(2×1)-reconstructed Si(100) surface with each dimer atom capped by one Cl, surface Si atom (bonded to 3 Si, and to O of the adsorbate; 1.9 Å below the adsorbate-free surface's top heavy atom) beside reacted BuPO3H2 (bonded to the surface, from which Cl came loose), 0.42 nm⁻² coverage / r2SCAN+rVV10 (remark: other products may be lower) / smallest bonded Si–Si distance 2.36 Å / d<sub>max</sub>(Si–Si) 2.40 Å / Si(surface)-O(adsorbate) bond distance 1.70 Å